Computed values

trigonal CuV₂CS₂ in P3m1 by HSE => DOS within ~0.2 eV of E_F 0.275 states/eV per atom
TaNb2C2 in Immm by GGA-PBEsol => B_0 249 GPa
hexagonal RhMo₂C in P6₃/mmc by MACE-MPA-0 (machine-learned potential) => B_0 205 GPa
triclinic LaSeO₃F in P1̄, -1.5% uniaxial strain along [001] by GGA-PBEsol (remark: without LO-TO splitting) => highest Γ-point phonon frequency 828 cm-1
HRhSe2 in Pmn21 by r²SCAN+D3(BJ) => ρ_calc 6.008 g/cm³, mean nearest-neighbour (NN) spacing 1.970 Å, cell length a 3.710 Å, b 8.006 Å, cell length c 4.872 Å, mean radius of the first coordination shell around the selenium site 2.287 Å
hexagonal SnCrO₂ in P6₃/mmc, +0.75% biaxial strain in the (11-20) plane by DFT-LDA (remark: doubtful: the average over energy may be far from the value at the Fermi level itself, and can even change the other way) => DOS within ~0.2 eV of E_F 0.151 states/eV per atom, spin polarisation in the vicinity of the Fermi level 34.22 %
HfZrNi4B4 in Cmmm, +1.2% shear strain between [001] and [010] by optB88-vdW => DOS within ~0.2 eV of E_F 0.552 states/eV per atom
monoclinic SnSrTe₂ in Cm by TASK => effective mass of electrons 0.28 mₑ
monoclinic Au₄H₄SeS₃ in Cm by rev-vdW-DF2 (remark: doubtful: it includes the strain energy of another functional's geometry) => heat of formation -0.08 eV/atom
orthorhombic Sn₂CdPbSe₄ in Pmmm by r²SCAN+rVV10 => heat of formation -0.54 eV/atom
monoclinic Fe₃Co₂ in C2/m, -2.4% biaxial strain in the (001) plane by GGA-PBEsol (remark: without LO-TO splitting) => highest Γ-point phonon frequency 334 cm-1
rhombohedral Mn in R3̄m, +1% biaxial strain in the (0001) plane by HSE (remark: doubtful: the cell may not be fully relaxed) => lowest optical phonon frequency at Γ (imaginary shown as negative) -42.44 cm-1
tetragonal Au₂PtY in P4/mmm by GGA-PBEsol => DOS within ~0.2 eV of E_F 0.668 states/eV per atom, avg. Fermi velocity v_F 4.629 10⁵ m/s
hexagonal BiNaK₂ in P6₃/mmc, -1% biaxial strain in the (0001) plane by r²SCAN-L => cell volume per atom 38.7 Å³/atom
trigonal Na₃HF₂ in P3̄m1 by r²SCAN => effective mass of electrons 0.55 mₑ
rhombohedral PtSr₂Se in R3̄m by GGA-PBEsol => single-crystal elastic constant C13 36.65 GPa, single-crystal elastic constant C33 71.36 GPa, single-crystal elastic constant C44 35.87 GPa, ν_VRH 0.278, aggregate compressional wave velocity V_P 3.510 km s⁻¹, transverse acoustic velocity v_T in polycrystalline form 1.947 km s⁻¹
rhombohedral PdZr₂N in R3̄m by PET-OMat-S (machine-learned potential) => cell volume per atom 15.9 Å³/atom
rhombohedral PtNi₃As₈ in R3̄ by r²SCAN => cell volume per atom 16.4 Å³/atom
tetragonal Bi₂Mg₂Sr in I4/mmm by HSE => theoretical E_gap 0.42 eV
triclinic TaCsOBrCl₃ in P1 by DD-r²SCANH => theoretical minimum direct energy gap 5.229 eV
YSc3GaN5 in R3m by PET-OMat-S (machine-learned potential) => lowest optical phonon frequency at Γ (imaginary shown as negative) 71.03 cm-1, orientation-averaged phonon thermal conductivity at 300 K 4.865 W m-1 K-1, phonon thermal conductivity perpendicular to the c-axis at 300 K 5.885 W m-1 K-1, c-axis κ_lat at 300 K 2.827 W m-1 K-1, average lattice thermal conductivity of the isotopically pure crystal at 300 K 4.872 W m-1 K-1
tetragonal SnGaAl₅ in P4/mmm by r²SCAN+SOC => heat of formation 0.20 eV/atom
BaSrPdAg in Amm2, +2% biaxial strain in the (001) plane, other dimensions held by GGA-PBEsol => lowest optical phonon frequency at Γ (imaginary shown as negative) 60.44 cm-1
orthorhombic Al₃PtRu₂ in Cmmm, at 1.5 GPa by HSE03 => theoretical E_gap 0.00 eV
rhombohedral ordered In₀.₄Ga₀.₄Al₀.₂As in R3m by r²SCAN+SOC => theoretical E_gap 0.25 eV
orthorhombic Ga₂InP₂Sb in Imm2, -1.5% uniaxial strain along [010] by r²SCAN (remark: without LO-TO splitting) => highest Γ-point phonon frequency 340 cm-1
monoclinic HgAg₂Cl₂Br₂ in C2 by GFN1-xTB (tight binding) (remark: doubtful: it relaxed to a cell whose proportions differ from the given one's by over 8%; without LO-TO splitting) => highest Γ-point phonon frequency 220 cm-1
ZnAlPSe in R3m, +2.4% biaxial strain in the (0001) plane by DFT-LDA => theoretical minimum direct energy gap 1.582 eV
tetragonal AlYSi in I4₁md by HSE => DOS within ~0.2 eV of E_F 0.092 states/eV per atom
monoclinic ordered AuInTe₀.₅Se₁.₅ in C2 by GGA-PBEsol => theoretical E_gap 0.31 eV
LaRu2Ge2 in I4/mmm by optB88-vdW => lowest optical phonon frequency at Γ (imaginary shown as negative) 102.6 cm-1
rhombohedral SnMnLa₂ in R3m by r²SCAN (remark: not the ground state) => DOS within ~0.2 eV of E_F 0.972 states/eV per atom, avg. Fermi velocity v_F 2.464 10⁵ m/s, spin polarisation in the vicinity of the Fermi level -55.15 %, highest spin magnetic moment among all atomic sites 4.073 μ_B